As on Zr's site in monoclinic ZrO2 [P21/c] (charge +1, atom: Zr with 7 O at 2.04 to 2.32 Å, 3.9 Å from the defect) was studied in PBEsol ΔSCF on r²SCAN geometries (remark: such values missed their lab check, which had only other elements), where its Zr 3d XPS chemical shift relative to the defect-free host equals 0.41 eV.

Within r²SCAN ΔSCF on HSE06 geometries, a Zr atom (bonded to 6 O at 1.99 to 2.61 Å; 2.2 Å from the defect's centre; 0.6 Å into the amorphous ZrO2 from the interface) at an O vacancy (charge +2; 0.3 Å into the amorphous Al2O3 from the interface) in a stack of amorphous ZrO2 on amorphous Al2O3 (remark: atoms' shifts narrowly missed their lab check; one small model of the interface; includes a wider rearrangement of the stack; atoms move off their sites; the defect has rebonded away from its first site; not converged with the cell's size) is found to have a Zr 3d binding energy shift relative to the average inside the defect-free amorphous ZrO2 of 0.55 eV.

Within r²SCAN ΔSCF on HSE06 geometries, a Zr atom (bonded to 6 O at 2.01 to 2.48 Å; 4.8 Å into the amorphous Hf0.5Zr0.5O2 from the SiO2/Hf0.5Zr0.5O2 interface nearest the channel's upper face) in a stack of Hf0.5Zr0.5O2/SiO2 on Si(001) (remark: atoms' shifts narrowly missed their lab check; one small model of the interface; a final state kept from drawing electrons into an empty level) is found to have a Zr 3d CLS vs. mean BE inside a-Hf0.5Zr0.5O2 of 0.18 eV.

Within PBEsol ΔSCF on r²SCAN geometries, a silicon-site vacancy in zirconium orthosilicate [I41/amd, #141] (charge -4, atom: Zr with 8 O at 2.01 to 2.60 Å, 2.7 Å from the defect) (remark: such values missed their lab check, which had only other elements) is found to have a Zr 3d XPS chemical shift relative to the defect-free host of -1.78 eV.

Within PBEsol ΔSCF on HSE06 geometries, a Zr atom (bonded to 7 O at 1.99 to 2.60 Å; 2.4 Å from the defect's centre; 3.9 Å into the orthorhombic Hf0.5Zr0.5O2 from the interface) at an O vacancy (charge +2; 1.8 Å into the orthorhombic Hf0.5Zr0.5O2 from the interface) in a stack of layer of (100)-oriented o-Hf0.5Zr0.5O2 with an amorphous SiO2 underlayer (remark: atoms' shifts narrowly missed their lab check; one small model of the interface; the alloy is an ordered stand-in) is found to have a XPS binding-energy shift of Zr 3d from the same atom's defect-free value of 0.22 eV, an initial-state component of the Zr 3d CLS vs. the same atom in the defect-free cell of 0.21 eV and a final-state term of ΔEB(Zr 3d) relative to the same atom in the defect-free model of 0.01 eV.

The hydrogen interstitial paired with a native oxygen interstitial in HZO [Pc, #7] (polar orthorhombic phase, Hf and Zr in alternate (001) planes, charge +1, on the O site with 2 Zr at 2.04 to 2.16 Å and 1 Hf at 2.13 Å, atom: Zr with 8 O at 2.10 to 2.34 Å, 2.1 Å from the defect) was studied in HSE06 ΔSCF on r²SCAN geometries (remark: such values missed their lab check, which had only other elements), where its Zr 3d XPS chemical shift relative to the defect-free host equals 0.17 eV.